Relaxed structures from a DFT study of Pd at the coincidence interface of Cu(111) with Ta-terminated rock-salt TaN(111)

They can include metastable forms and reference structures, such as a clean host or a free molecule. Learned potentials proposed many of the starting structures, and made any amorphous part.

A periodic cell (Cu90N27PdTa36), relaxed in r2SCAN with the first 31 atoms held:
154
Lattice="8.849 2.1896 0 -6.3207 6.5687 0 -0.1344 -0.0832 24.7872" pbc="T T T"
N 7.215 2.768 20.003
N 2.068 4.055 20.027
N 5.17 4.877 20.002
N -0.067 6.263 20.035
N 3.069 7.155 19.972
N 1.239 1.227 20.11
N 4.241 1.917 20.127
N -2.952 5.534 20.111
N -0.879 3.367 20.163
Ta 1.726 5.855 21.244
Ta 2.958 0.715 21.276
Ta 5.993 1.456 21.348
Ta 3.802 3.659 21.331
Ta 0.859 2.966 21.392
Ta -4.254 4.325 21.374
Ta -1.238 5.134 21.383
Ta -6.3 6.526 21.372
Ta -2.135 2.138 21.494
Cu 2.815 2.217 23.488
Cu 1.881 4.418 23.471
Cu -4.516 6.466 23.514
Cu 0.386 6.465 23.469
Cu 2.893 6.743 23.49
Cu -1.986 6.762 23.5
Cu 0.352 1.827 23.629
Cu 7.64 2.165 23.6
Cu 5.226 2.514 23.591
Cu -0.539 4.129 23.614
Cu -2.955 4.54 23.603
Cu 4.375 4.782 23.573
Cu -2.065 2.259 23.967
Cu 3.168 3.793 0.806
Cu -0.679 5.921 0.816
Cu -5.772 5.999 0.816
Cu 1.853 5.961 0.798
Cu 1.879 1.555 0.889
Cu 4.349 1.592 0.88
Cu 0.675 3.704 0.903
Cu -3.179 6 0.889
Cu 4.404 6.067 0.878
Cu 0.49 8.119 0.892
Cu -0.672 1.537 1.033
Cu -1.897 3.816 1.034
Cu 5.604 3.798 1.017
Cu 0.594 5.234 2.904
Cu 3.119 5.24 2.896
Cu 1.853 7.422 2.898
Cu 0.62 0.847 2.99
Cu 3.123 0.859 2.993
Cu -0.647 3.047 3.006
Cu 1.886 3.04 2.96
Cu 4.363 3.035 2.985
Cu 6.898 3.024 3.002
Cu -4.472 5.261 2.952
Cu -1.939 5.265 2.997
Cu 5.634 5.259 3.003
Cu -0.693 7.406 2.957
Cu -1.938 2.311 5.021
Cu 0.613 2.315 5.035
Cu 5.636 2.3 5.032
Cu 8.188 2.296 5.009
Cu -3.209 4.521 5.043
Cu -0.663 4.514 5.023
Cu 1.861 4.513 4.994
Cu 4.366 4.508 5.019
Cu 0.596 6.683 4.988
Cu 3.112 6.693 4.991
Cu 3.119 2.313 5.074
Cu -4.456 6.696 5.074
Cu -1.94 6.697 5.076
Cu -0.65 1.568 7.034
Cu 5.619 3.77 7.047
Cu 0.608 8.128 7.042
Cu 4.367 1.589 7.143
Cu -1.931 3.779 7.052
Cu 0.619 3.79 7.069
Cu 3.097 3.786 7.118
Cu -5.717 5.941 7.108
Cu -0.655 5.96 7.099
Cu 1.855 5.964 7.088
Cu 4.353 5.973 7.072
Cu 1.857 1.584 7.161
Cu -3.2 5.96 7.168
Cu -0.616 3.019 9.03
Cu 6.917 3.049 8.999
Cu 5.623 5.272 9.032
Cu 0.579 0.76 9.182
Cu 4.307 3.123 9.192
Cu -1.863 5.211 9.173
Cu 0.643 5.203 9.209
Cu 3.104 5.251 9.211
Cu 1.895 7.385 9.194
Cu 3.088 0.842 9.269
Cu 1.812 3.025 9.258
Cu -4.434 5.185 9.261
Pd -0.642 7.465 9.274
Cu -1.955 2.3 10.854
Cu 7.728 2.194 11.243
Cu 0.438 1.937 11.289
Cu 5.352 2.622 11.333
Cu -0.408 4.206 11.26
Cu -2.823 4.559 11.283
Cu 4.477 4.89 11.295
Cu 2.934 2.299 11.365
Cu 2.013 4.5 11.395
Cu -4.4 6.545 11.358
Cu 0.503 6.507 11.44
Cu -1.887 6.816 11.412
Cu 2.994 6.828 11.402
Ta -1.953 2.346 13.321
Ta 0.196 0.158 13.457
Ta 5.993 1.516 13.544
Ta 1.015 3.065 13.529
Ta 3.9 3.703 13.53
Ta -4.096 4.541 13.492
Ta -1.148 5.257 13.524
Ta 3.091 0.869 13.567
Ta 1.816 5.94 13.694
N 5.684 3.337 14.663
N 1.447 7.802 14.721
N -0.338 1.827 14.75
N -2.403 3.964 14.754
N 3.644 5.473 14.77
N -4.507 6.199 14.811
N 2.619 2.491 14.945
N 0.394 4.62 14.908
N -1.624 6.887 14.945
Ta 2.239 4.326 15.983
Ta 0.21 6.475 15.996
Ta 7.245 2.803 16.144
Ta 3.052 7.155 16.142
Ta 1.233 1.198 16.189
Ta 4.467 2.165 16.163
Ta -0.881 3.362 16.203
Ta 5.235 4.924 16.15
Ta -2.955 5.558 16.195
N 3.099 0.866 17.184
N 1.016 3.048 17.267
N -1.109 5.266 17.258
N 3.752 3.789 17.438
N 1.733 5.872 17.495
N -0.283 7.965 17.477
N -0.028 -0.033 17.603
N -4.234 4.333 17.588
N -2.108 2.151 17.679
Ta -0.272 1.84 18.714
Ta 2.551 2.359 18.701
Ta 5.396 3.086 18.701
Ta -2.369 4.009 18.709
Ta 0.349 4.539 18.702
Ta -4.468 6.221 18.666
Ta -1.756 6.801 18.704
Ta 3.377 5.322 18.885
Ta 1.251 7.528 18.905

A periodic cell (Cu90N27PdTa36), relaxed in r2SCAN with the first 31 atoms held:
154
Lattice="8.849 2.1896 0 -6.3207 6.5687 0 -0.1344 -0.0832 24.7872" pbc="T T T"
N 7.215 2.768 20.003
N 2.068 4.055 20.027
N 5.17 4.877 20.002
N -0.067 6.263 20.035
N 3.069 7.155 19.972
N 1.239 1.227 20.11
N 4.241 1.917 20.127
N -2.952 5.534 20.111
N -0.879 3.367 20.163
Ta 1.726 5.855 21.244
Ta 2.958 0.715 21.276
Ta 5.993 1.456 21.348
Ta 3.802 3.659 21.331
Ta 0.859 2.966 21.392
Ta -4.254 4.325 21.374
Ta -1.238 5.134 21.383
Ta -6.3 6.526 21.372
Ta -2.135 2.138 21.494
Cu 2.815 2.217 23.488
Cu 1.881 4.418 23.471
Cu -4.516 6.466 23.514
Cu 0.386 6.465 23.469
Cu 2.893 6.743 23.49
Cu -1.986 6.762 23.5
Cu 0.352 1.827 23.629
Cu 7.64 2.165 23.6
Cu 5.226 2.514 23.591
Cu -0.539 4.129 23.614
Cu -2.955 4.54 23.603
Cu 4.375 4.782 23.573
Cu -2.065 2.259 23.967
Cu 3.16 3.784 0.807
Cu -0.685 5.912 0.814
Cu 1.845 5.954 0.797
Cu 3.07 8.181 0.818
Cu 1.872 1.547 0.89
Cu 4.342 1.583 0.879
Cu 0.668 3.695 0.906
Cu -3.185 5.992 0.889
Cu 4.396 6.059 0.878
Cu 0.483 8.112 0.89
Cu -0.679 1.529 1.034
Cu -1.903 3.807 1.037
Cu 5.597 3.789 1.015
Cu -4.484 5.248 2.949
Cu 0.583 5.22 2.908
Cu 3.105 5.226 2.893
Cu 1.84 7.41 2.898
Cu 0.606 0.834 2.993
Cu 3.112 0.844 2.994
Cu -0.657 3.033 3.011
Cu 1.875 3.024 2.966
Cu 4.351 3.018 2.983
Cu 6.886 3.012 3.002
Cu 5.621 5.244 2.998
Cu -1.948 5.252 2.998
Cu -0.702 7.391 2.955
Cu -1.955 2.298 5.022
Cu 0.594 2.293 5.048
Cu 5.622 2.277 5.03
Cu 8.166 2.28 5.014
Cu -3.224 4.502 5.033
Cu -0.678 4.498 5.028
Cu 1.845 4.49 4.998
Cu 4.348 4.484 5.009
Cu 0.582 6.664 4.992
Cu 3.095 6.675 4.984
Cu 3.105 2.286 5.08
Cu -4.476 6.677 5.071
Cu -1.95 6.679 5.076
Cu -0.692 1.544 7.05
Cu 5.601 3.737 7.034
Cu 4.337 5.932 7.044
Cu 3.076 3.749 7.114
Cu -1.952 3.772 7.054
Cu 0.595 3.768 7.077
Cu -5.758 5.924 7.097
Cu 1.842 5.937 7.088
Cu -3.208 5.952 7.14
Cu -0.668 5.951 7.115
Cu 0.573 8.092 7.061
Cu 1.831 1.558 7.171
Cu 4.367 1.557 7.165
Cu -0.654 3.005 9.029
Cu 6.837 2.964 9.022
Cu 5.625 5.188 9.017
Cu 0.509 0.77 9.182
Cu 4.287 3.067 9.182
Cu -1.848 5.232 9.184
Cu 0.598 5.207 9.205
Cu 3.051 5.185 9.206
Cu 1.783 7.361 9.205
Cu 3.103 0.858 9.27
Cu 1.774 3.007 9.266
Pd -4.463 5.152 9.267
Cu -0.689 7.433 9.263
Cu -1.954 2.264 10.856
Cu 0.441 1.93 11.301
Cu 7.738 2.188 11.269
Cu 5.354 2.583 11.299
Cu -0.4 4.19 11.26
Cu -2.794 4.534 11.301
Cu 4.476 4.88 11.277
Cu 2.933 2.308 11.366
Cu 2.003 4.505 11.4
Cu -4.395 6.543 11.4
Cu 0.474 6.517 11.398
Cu -1.895 6.81 11.371
Cu 2.971 6.819 11.434
Ta -1.948 2.36 13.322
Ta 0.204 0.167 13.479
Ta 5.992 1.521 13.54
Ta 1.018 3.072 13.533
Ta 3.905 3.712 13.524
Ta -4.091 4.545 13.488
Ta -1.144 5.264 13.516
Ta 3.101 0.879 13.567
Ta 1.807 5.947 13.69
N 5.689 3.345 14.657
N 1.444 7.804 14.719
N -0.338 1.835 14.755
N -2.4 3.974 14.756
N 3.643 5.48 14.762
N -4.493 6.201 14.815
N 2.623 2.498 14.946
N 0.396 4.627 14.91
N -1.619 6.889 14.944
Ta 2.244 4.33 15.983
Ta 0.212 6.481 16
Ta 7.243 2.805 16.144
Ta 5.233 4.926 16.147
Ta 3.052 7.157 16.14
Ta 1.236 1.2 16.191
Ta 4.471 2.169 16.159
Ta -0.879 3.366 16.204
Ta -2.951 5.562 16.201
N 3.102 0.871 17.185
N 1.019 3.052 17.267
N -1.105 5.269 17.26
N 3.755 3.789 17.438
N 1.735 5.874 17.496
N -0.285 7.968 17.48
N -0.028 -0.031 17.602
N -4.235 4.334 17.587
N -2.108 2.152 17.676
Ta -0.271 1.841 18.713
Ta 2.552 2.36 18.702
Ta 5.397 3.088 18.704
Ta -2.369 4.009 18.707
Ta 0.35 4.541 18.703
Ta -4.468 6.222 18.665
Ta -1.756 6.801 18.705
Ta 3.378 5.322 18.886
Ta 1.251 7.53 18.905

A periodic cell (Cu90N27PdTa36), relaxed in r2SCAN with the first 31 atoms held:
154
Lattice="8.849 2.1896 0 -6.3207 6.5687 0 -0.1344 -0.0832 24.7872" pbc="T T T"
N 7.215 2.768 20.003
N 2.068 4.055 20.027
N 5.17 4.877 20.002
N -0.067 6.263 20.035
N 3.069 7.155 19.972
N 1.239 1.227 20.11
N 4.241 1.917 20.127
N -2.952 5.534 20.111
N -0.879 3.367 20.163
Ta 1.726 5.855 21.244
Ta 2.958 0.715 21.276
Ta 5.993 1.456 21.348
Ta 3.802 3.659 21.331
Ta 0.859 2.966 21.392
Ta -4.254 4.325 21.374
Ta -1.238 5.134 21.383
Ta -6.3 6.526 21.372
Ta -2.135 2.138 21.494
Cu 2.815 2.217 23.488
Cu 1.881 4.418 23.471
Cu -4.516 6.466 23.514
Cu 0.386 6.465 23.469
Cu 2.893 6.743 23.49
Cu -1.986 6.762 23.5
Cu 0.352 1.827 23.629
Cu 7.64 2.165 23.6
Cu 5.226 2.514 23.591
Cu -0.539 4.129 23.614
Cu -2.955 4.54 23.603
Cu 4.375 4.782 23.573
Cu -2.065 2.259 23.967
Cu 3.151 3.79 0.809
Cu -0.694 5.916 0.814
Cu 1.837 5.959 0.797
Cu 3.061 8.185 0.819
Cu 1.863 1.552 0.892
Cu 4.331 1.589 0.878
Cu 0.659 3.7 0.908
Cu -3.194 5.996 0.891
Cu 4.388 6.063 0.879
Cu 0.473 8.117 0.889
Cu -0.687 1.533 1.036
Cu -1.914 3.811 1.037
Cu 5.588 3.795 1.015
Cu 0.568 5.23 2.905
Cu 3.091 5.235 2.896
Cu 1.824 7.418 2.898
Cu 0.591 0.841 2.998
Cu 3.095 0.852 2.996
Cu -0.672 3.041 3.01
Cu 1.858 3.032 2.967
Cu 4.335 3.028 2.985
Cu 6.871 3.018 3.004
Cu -4.5 5.257 2.952
Cu -1.965 5.259 2.999
Cu 5.606 5.252 3.001
Cu -0.721 7.4 2.953
Cu -1.973 2.306 5.022
Cu 5.598 2.291 5.034
Cu 8.147 2.289 5.019
Cu -3.248 4.513 5.038
Cu -0.697 4.509 5.024
Cu 1.823 4.503 4.996
Cu 4.327 4.501 5.014
Cu 0.556 6.678 4.988
Cu 3.073 6.689 4.989
Cu 0.573 2.305 5.05
Cu 3.082 2.302 5.081
Cu -4.498 6.688 5.08
Cu -1.979 6.691 5.077
Cu -1.97 3.781 7.045
Cu 5.577 3.763 7.04
Cu -0.709 1.549 7.054
Cu 0.57 3.781 7.077
Cu 3.052 3.773 7.112
Cu -0.705 5.965 7.103
Cu 1.802 5.956 7.079
Cu 4.302 5.969 7.063
Cu 0.545 8.11 7.058
Cu 3.073 8.122 7.121
Cu 1.807 1.573 7.174
Cu 4.336 1.573 7.163
Cu -3.254 5.954 7.162
Cu -0.681 3.006 9.031
Cu 6.813 2.982 9.016
Cu 5.581 5.275 9.002
Cu 0.514 0.754 9.2
Cu 4.268 3.092 9.172
Cu -1.912 5.246 9.157
Cu 0.554 5.226 9.194
Cu 3.019 5.255 9.177
Cu -0.716 7.436 9.236
Cu 1.777 7.386 9.197
Cu 3.068 0.847 9.264
Cu 1.758 3.026 9.253
Cu -4.499 5.189 9.257
Cu -2.022 2.275 10.846
Cu -0.51 4.223 11.23
Cu 0.398 1.986 11.29
Cu 7.74 2.236 11.263
Cu 5.356 2.47 11.267
Cu -2.873 4.577 11.258
Pd 4.383 4.841 11.328
Cu 2.904 2.329 11.361
Cu 1.851 4.51 11.373
Cu -4.431 6.582 11.351
Cu 0.449 6.564 11.389
Cu -1.924 6.78 11.356
Cu 2.928 6.888 11.399
Ta -1.862 2.36 13.318
Ta 0.213 0.167 13.472
Ta 1.03 3.067 13.536
Ta 3.913 3.665 13.539
Ta -4.077 4.577 13.492
Ta -1.119 5.264 13.517
Ta 3.113 0.872 13.558
Ta 6.023 1.515 13.559
Ta 1.833 5.948 13.672
N 5.705 3.361 14.634
N -2.385 3.965 14.742
N 3.661 5.464 14.7
N 1.481 7.803 14.747
N -0.31 1.82 14.786
N -4.494 6.215 14.826
N 0.425 4.625 14.923
N -1.617 6.879 14.943
N 2.624 2.488 14.959
Ta 2.281 4.342 16
Ta 0.213 6.482 15.991
Ta 4.477 2.167 16.149
Ta 7.22 2.811 16.137
Ta 5.215 4.935 16.138
Ta 3.082 7.111 16.133
Ta 1.272 1.213 16.222
Ta -0.871 3.365 16.205
Ta -2.95 5.542 16.19
N 3.131 0.856 17.195
N 1.024 3.066 17.27
N -1.101 5.268 17.259
N 3.766 3.772 17.46
N 1.736 5.876 17.499
N -0.284 7.965 17.474
N -4.223 4.331 17.612
N -6.352 6.525 17.566
N -2.116 2.158 17.669
Ta -0.272 1.832 18.704
Ta 2.544 2.351 18.705
Ta 5.413 3.08 18.712
Ta -2.363 4.009 18.71
Ta 0.355 4.539 18.707
Ta -4.476 6.224 18.662
Ta -1.748 6.797 18.712
Ta 3.38 5.323 18.892
Ta 1.253 7.53 18.898

A periodic cell (Cu90N27PdTa36), relaxed in r2SCAN with the first 31 atoms held:
154
Lattice="8.849 2.1896 0 -6.3207 6.5687 0 -0.1344 -0.0832 24.7872" pbc="T T T"
N 7.215 2.768 20.003
N 2.068 4.055 20.027
N 5.17 4.877 20.002
N -0.067 6.263 20.035
N 3.069 7.155 19.972
N 1.239 1.227 20.11
N 4.241 1.917 20.127
N -2.952 5.534 20.111
N -0.879 3.367 20.163
Ta 1.726 5.855 21.244
Ta 2.958 0.715 21.276
Ta 5.993 1.456 21.348
Ta 3.802 3.659 21.331
Ta 0.859 2.966 21.392
Ta -4.254 4.325 21.374
Ta -1.238 5.134 21.383
Ta -6.3 6.526 21.372
Ta -2.135 2.138 21.494
Cu 2.815 2.217 23.488
Cu 1.881 4.418 23.471
Cu -4.516 6.466 23.514
Cu 0.386 6.465 23.469
Cu 2.893 6.743 23.49
Cu -1.986 6.762 23.5
Cu 0.352 1.827 23.629
Cu 7.64 2.165 23.6
Cu 5.226 2.514 23.591
Cu -0.539 4.129 23.614
Cu -2.955 4.54 23.603
Cu 4.375 4.782 23.573
Cu -2.065 2.259 23.967
Cu 3.164 3.783 0.806
Cu -0.683 5.911 0.817
Cu 1.848 5.952 0.797
Cu 3.072 8.178 0.819
Cu 1.875 1.544 0.889
Cu 4.345 1.583 0.881
Cu 0.671 3.693 0.903
Cu -3.183 5.99 0.891
Cu 4.399 6.056 0.881
Cu 0.485 8.109 0.892
Cu -0.677 1.527 1.034
Cu -1.901 3.807 1.038
Cu 5.601 3.788 1.017
Cu 0.587 5.217 2.906
Cu 3.11 5.222 2.895
Cu 1.843 7.405 2.899
Cu 0.612 0.829 2.992
Cu 3.117 0.84 2.996
Cu -0.653 3.031 3.009
Cu 1.88 3.02 2.96
Cu 4.357 3.017 2.987
Cu 6.891 3.007 3.004
Cu -4.479 5.244 2.953
Cu -1.945 5.249 3.003
Cu 5.627 5.242 3.002
Cu -0.701 7.389 2.959
Cu -1.947 2.293 5.022
Cu 0.601 2.288 5.041
Cu 5.627 2.276 5.038
Cu 8.173 2.273 5.014
Cu -3.22 4.498 5.044
Cu -0.672 4.494 5.029
Cu 1.85 4.484 4.993
Cu 4.354 4.487 5.014
Cu 0.583 6.66 4.993
Cu 3.1 6.67 4.987
Cu 3.112 2.284 5.077
Cu -4.468 6.67 5.076
Cu -1.949 6.674 5.086
Cu -0.674 1.535 7.043
Cu 5.606 3.751 7.039
Cu 3.088 3.749 7.108
Cu -1.942 3.763 7.057
Cu 0.602 3.757 7.071
Cu -5.74 5.912 7.106
Cu -0.667 5.943 7.121
Cu 1.844 5.924 7.079
Cu 4.338 5.948 7.069
Cu 0.582 8.086 7.06
Cu 1.845 1.551 7.163
Cu 4.376 1.551 7.169
Cu -3.215 5.933 7.17
Cu -0.643 2.988 9.03
Cu 6.845 2.973 8.99
Cu 5.611 5.253 9.03
Cu 0.551 0.733 9.176
Cu 1.803 3 9.236
Cu 4.308 3.066 9.171
Cu -4.461 5.167 9.249
Cu -1.867 5.226 9.187
Cu 0.607 5.187 9.201
Cu 3.09 5.208 9.2
Cu 1.835 7.328 9.166
Cu 3.103 0.819 9.264
Cu -0.669 7.419 9.265
Cu -1.973 2.249 10.849
Cu 0.498 1.996 11.265
Pd 7.78 2.141 11.298
Cu 5.322 2.536 11.298
Cu -0.472 4.182 11.251
Cu -2.873 4.505 11.263
Cu 4.475 4.794 11.272
Cu 2.947 2.287 11.355
Cu 1.969 4.457 11.384
Cu 0.452 6.429 11.404
Cu -4.42 6.521 11.351
Cu 3.049 6.711 11.376
Cu -1.915 6.765 11.362
Ta -1.967 2.406 13.325
Ta 0.228 0.184 13.472
Ta 5.967 1.508 13.545
Ta 1.01 3.082 13.543
Ta 3.888 3.717 13.533
Ta -4.098 4.549 13.493
Ta -1.151 5.265 13.519
Ta 3.087 0.876 13.559
Ta 1.816 5.96 13.675
N 5.691 3.343 14.638
N 1.437 7.814 14.678
N -0.345 1.834 14.752
N -2.414 3.988 14.777
N 3.644 5.488 14.784
N -4.495 6.197 14.835
N 2.618 2.494 14.946
N 0.389 4.645 14.917
N -1.628 6.89 14.947
Ta 2.236 4.332 15.977
Ta 0.214 6.5 16.01
Ta 4.473 2.169 16.148
Ta 7.245 2.791 16.136
Ta 5.24 4.907 16.144
Ta 3.013 7.165 16.131
Ta 1.234 1.204 16.199
Ta -0.882 3.366 16.203
Ta -2.941 5.579 16.222
N 3.102 0.885 17.195
N 1.015 3.057 17.268
N -1.096 5.269 17.266
N 3.753 3.787 17.431
N 1.733 5.869 17.498
N -0.298 7.973 17.493
N -0.029 -0.026 17.611
N -4.245 4.332 17.557
N -2.102 2.145 17.674
Ta -0.271 1.844 18.716
Ta 2.549 2.365 18.704
Ta 5.395 3.095 18.709
Ta -2.377 4.006 18.701
Ta 0.35 4.542 18.708
Ta -4.468 6.215 18.662
Ta -1.76 6.797 18.71
Ta 3.38 5.322 18.88
Ta 1.252 7.531 18.905

A periodic cell (Cu90N27PdTa36), relaxed in r2SCAN with the first 31 atoms held:
154
Lattice="8.849 2.1896 0 -6.3207 6.5687 0 -0.1344 -0.0832 24.7872" pbc="T T T"
N 7.215 2.768 20.003
N 2.068 4.055 20.027
N 5.17 4.877 20.002
N -0.067 6.263 20.035
N 3.069 7.155 19.972
N 1.239 1.227 20.11
N 4.241 1.917 20.127
N -2.952 5.534 20.111
N -0.879 3.367 20.163
Ta 1.726 5.855 21.244
Ta 2.958 0.715 21.276
Ta 5.993 1.456 21.348
Ta 3.802 3.659 21.331
Ta 0.859 2.966 21.392
Ta -4.254 4.325 21.374
Ta -1.238 5.134 21.383
Ta -6.3 6.526 21.372
Ta -2.135 2.138 21.494
Cu 2.815 2.217 23.488
Cu 1.881 4.418 23.471
Cu -4.516 6.466 23.514
Cu 0.386 6.465 23.469
Cu 2.893 6.743 23.49
Cu -1.986 6.762 23.5
Cu 0.352 1.827 23.629
Cu 7.64 2.165 23.6
Cu 5.226 2.514 23.591
Cu -0.539 4.129 23.614
Cu -2.955 4.54 23.603
Cu 4.375 4.782 23.573
Cu -2.065 2.259 23.967
Cu 3.158 3.796 0.807
Cu -0.687 5.924 0.815
Cu -5.781 6.003 0.818
Cu 1.844 5.966 0.796
Cu 1.869 1.558 0.891
Cu 4.339 1.595 0.879
Cu 0.667 3.709 0.906
Cu -3.187 6.003 0.888
Cu 4.396 6.071 0.876
Cu 0.48 8.124 0.892
Cu -0.68 1.541 1.036
Cu -1.905 3.819 1.034
Cu 5.595 3.801 1.015
Cu 0.579 5.244 2.905
Cu 3.103 5.248 2.892
Cu 1.836 7.43 2.9
Cu 0.603 0.854 2.998
Cu 3.107 0.863 2.994
Cu 1.872 3.045 2.961
Cu 4.348 3.04 2.983
Cu 6.883 3.031 3.004
Cu -0.659 3.054 3.008
Cu -4.487 5.269 2.95
Cu -1.954 5.271 2.996
Cu 5.619 5.264 2.997
Cu -0.71 7.412 2.955
Cu -1.954 2.324 5.02
Cu 0.593 2.324 5.046
Cu 5.616 2.308 5.033
Cu 8.163 2.305 5.019
Cu -3.233 4.528 5.036
Cu -0.682 4.527 5.021
Cu 1.835 4.523 4.988
Cu 4.345 4.518 5.007
Cu 0.571 6.697 4.991
Cu 3.09 6.704 4.988
Cu 3.099 2.317 5.073
Cu -4.481 6.704 5.08
Cu -1.961 6.703 5.078
Cu -0.677 1.576 7.046
Cu -1.952 3.807 7.043
Cu 5.61 3.796 7.032
Cu 4.36 1.578 7.146
Cu 0.584 3.804 7.078
Cu 3.053 3.809 7.079
Cu -5.755 5.953 7.118
Cu -0.68 5.985 7.112
Cu 1.822 5.981 7.082
Cu 4.322 5.986 7.063
Cu 0.565 8.134 7.062
Cu 1.836 1.597 7.173
Cu -3.233 5.966 7.164
Cu -0.676 3.035 9.033
Cu 6.883 3.011 9.01
Cu 5.616 5.343 9.024
Cu 0.541 0.773 9.188
Pd 4.289 3.131 9.21
Cu 0.59 5.248 9.209
Cu -1.873 5.278 9.177
Cu 3.048 5.319 9.208
Cu 1.806 7.411 9.202
Cu 3.076 0.833 9.266
Cu 1.731 3.043 9.272
Cu -4.476 5.216 9.256
Cu -0.668 7.453 9.265
Cu -2.015 2.291 10.848
Cu -0.427 4.206 11.25
Cu 0.392 1.94 11.299
Cu 7.707 2.206 11.264
Cu -2.834 4.574 11.273
Cu 4.454 4.906 11.3
Cu 2.886 2.299 11.378
Cu 5.333 2.593 11.396
Cu 1.993 4.516 11.389
Cu 0.476 6.524 11.412
Cu -4.41 6.551 11.359
Cu -1.893 6.825 11.365
Cu 2.971 6.845 11.397
Ta -1.942 2.344 13.321
Ta 0.205 0.161 13.46
Ta 1.017 3.067 13.528
Ta 3.901 3.701 13.526
Ta -4.096 4.54 13.486
Ta -1.143 5.261 13.512
Ta 3.102 0.869 13.559
Ta 6.008 1.513 13.579
Ta 1.816 5.944 13.686
N 5.685 3.349 14.665
N -2.397 3.968 14.745
N 1.469 7.8 14.735
N -0.332 1.825 14.754
N 3.645 5.472 14.76
N -4.499 6.203 14.805
N 2.624 2.491 14.943
N 0.395 4.62 14.904
N -1.627 6.878 14.945
Ta 2.243 4.328 15.979
Ta 0.208 6.472 15.994
Ta 7.244 2.806 16.148
Ta 5.237 4.934 16.149
Ta 3.068 7.153 16.143
Ta 1.24 1.198 16.189
Ta 4.472 2.16 16.162
Ta -0.878 3.362 16.2
Ta -2.955 5.554 16.191
N 3.103 0.864 17.184
N 1.019 3.051 17.264
N -1.108 5.265 17.258
N 3.757 3.789 17.434
N 1.737 5.874 17.491
N -0.281 7.961 17.476
N -0.027 -0.033 17.599
N -4.23 4.332 17.599
N -2.109 2.152 17.679
Ta -0.269 1.842 18.713
Ta 2.551 2.359 18.7
Ta 5.399 3.082 18.701
Ta -2.367 4.008 18.71
Ta 0.352 4.538 18.702
Ta -4.468 6.222 18.666
Ta -1.754 6.801 18.705
Ta 3.378 5.32 18.885
Ta 1.251 7.529 18.903
